DFT results

* ordered InP0.6Sb0.4 (Cm), neutral P-site vacancy (VP) (site 3 of 3), 30-atom cell, μi = μi(pure element): revPBE+D3(BJ) (remark: doubtful: it includes the strain energy of another functional's geometry) formation energy 2.37 eV
* PdSn4 intermetallic (Ccce): DFT-PBEsol (remark: doubtful) density of states within about 0.4 eV of the Fermi level 0.434 states/eV per atom